Computed values

At the PET-MAD-S 1.6 (machine-learned potential) level, InLa$_3$Mg$_2$ (P4/mmm) shows a volume of 31.4 Å³/atom. At the r2SCAN level, Al$_2$GaN$_2$P (P3m1) shows a volume of 13.7 Å³/atom. At the r2SCAN level, Zn$_4$AgLa$_5$ (P4/mmm) shows a volume of 26.7 Å³/atom. At the r2SCAN+SOC level, AlAgLa$_4$ (P4/mmm) shows a volume of 30.3 Å³/atom.